DFT results

Compound, Space group, Method, Shortest Al–O distance [angstrom], Shortest Cr–O distance [angstrom], Shortest Nb–O distance [angstrom]
AlCrNbO6, P42nm, r2SCAN+U, 1.90, 1.90, 1.94